GeLu3Se2 (Immm) by r2SCAN+rVV10 → density 9.29 g cm⁻³, energy relative to competing phases -24 meV atom⁻¹, atomisation energy per atom 5.55 eV atom⁻¹, density of states at the Fermi level 0.24 per eV per atom
Hf3TiO8 (I-42m) by DFT-HSE06 → V/N 10.9 Å^3/atom
Ba3O9Ru2(10-14) slab (R-3m) by DFT-r2SCAN → work function φ 5.06 eV
I16O80Pr15Sc (C2) by DFT-r2SCAN (remark: 4f levels left out) → theoretical band gap Eg 1.94 eV
CsYSe4 (P4/nbm) by DFT-r2SCAN → density 4.99 g cm⁻³, energy relative to competing phases 5 meV atom⁻¹, atomisation energy per atom 3.85 eV atom⁻¹
Co3Mn2Si (P63/mmc), elements: metals by DFT-r2SCAN → energy cost of the most favourable interchange of two atoms of different species 0.11 eV
zinc blende gallium bismuthide (F-43m) by r2SCAN+rVV10 → V/N 31.5 Å^3/atom
AlTaO4 (aluminum tantalate) (C2/m), F_i by r2SCAN, against HSE06's band edges → depth of the donor charge transition level from the CBM 4.13 eV, deepest defect level measured from the nearest band edge 1.61 eV, acceptor transition level relative to the valence band maximum 1.61 eV